| Crystal | System | Method | Remark | Result |
|---|---|---|---|---|
| monoclinic As2Se3 | Er_As center, 4e Wyckoff site, 3 Se neighbours, mean distance 2.42 Å | r2SCAN+rVV10 | - | Bader charge of the Er atom in charge state +2 1.88 e; Bader charge of the Er atom in charge state 0 1.86 e |
| hydroxylated (0001) surface of α-Al2O3 with a bridging OH density of 15.3 nm⁻² | surface O atom (bonded to H and 2 Al, and to Al of the adsorbate; donating 2 H bonds to O; level with the adsorbate-free surface's top heavy atom; one of 3 alike) beside intact adsorbed AlI3, coverage = 0.73/nm2 | PBEsol ΔSCF on r2SCAN+rVV10 geometries | its lab check passed, but had no case like this | O 1s BE (vs. E_vac of the adsorbate-free surface, one-point calibration to experiment) 536.26 eV; XPS chemical shift of O 1s from the substrate component 1.91 eV |